Simulation summary

We ran LAK ΔSCF on r2SCAN geometries on a random atom in low-density non-crystalline InGaZnO4 (mass density 4.75 g/cm³) (without defects) (remark: not checked against measurements; a learned potential made the glass) and found that its core-level O 1s binding-energy shift (relative to its element's mean in the defect-free film, mean over the 4 sites where it's bonded to 1 In, 1 Ga and 2 Zn) is 0.15 eV, its core-level O 1s binding-energy shift (relative to its element's mean in the defect-free film, mean over the 4 sites where it's bonded to 1 In and 2 Zn) is -0.43 eV, its core-level Zn 2p binding-energy shift (relative to its element's mean in the defect-free film, mean over 16 sites) is 0.00 eV, its core-level Zn 2p binding-energy shift (relative to its element's mean in the defect-free film, lowest of 16 sites) is -0.62 eV, its core-level Zn 2p binding-energy shift (relative to its element's mean in the defect-free film, highest of 16 sites) is 0.75 eV and its scatter (1σ) of the core-level Zn 2p binding-energy shift (over 16 sites) is 0.43 eV.
When an O atom (bonded to C, and to Al of the surface) of intact adsorbed acetone on clean α-Al2O3(0001) surface (coverage 0.73 × 10¹⁴ cm⁻²) is calculated with r2SCAN ΔSCF on r2SCAN+rVV10 geometries (remark: not checked against measurements; less sure, as electrons probably drifted into a level that the hole pulls down), the core-level O 1s binding-energy shift (relative to O bonded to C in gaseous acetone) is 1.19 eV and the final-state (screening) part of the O 1s shift (relative to O bonded to C in gaseous acetone) is -1.28 eV.
When an O atom (of a hydroxyl; neighbours Zn at 2.01 Å (which has 5 O), Zn at 2.04 Å (4 O), Zn at 2.08 Å (5 O); H at 1.007 Å; 1.01 Å from the defect) at interstitial H (charge +1; as a hydroxyl; nearest metals Zn at 2.3 Å, Zn at 2.3 Å, Zn at 2.5 Å, In at 2.6 Å and In at 2.7 Å) in amorphous In-Ga-Zn oxide (In:Ga:Zn = 3:1:2) is calculated with r2SCAN ΔSCF (remark: a learned potential made the glass; without the cell's charged background, about 0.2 eV higher per unit of positive charge), the core-level O 1s binding-energy shift (relative to its element's mean in the defect-free film) is 0.76 eV.
When an O atom (bonded to 2 Al at 1.70 to 1.73 Å with an angle of 151°; 1.2 Å into the amorphous Al2O3 from the SiO2/Al2O3 interface nearest the channel's upper face) in a stack of Al2O3/SiO2 gate stack on Si(001) is calculated with HSE06 ΔSCF (remark: atoms' shifts narrowly missed their lab check; one small model of the interface; includes this model's interface dipole), the core-level O 1s binding-energy shift (relative to the mean line inside the amorphous SiO2 on the channel's upper face) is -0.91 eV.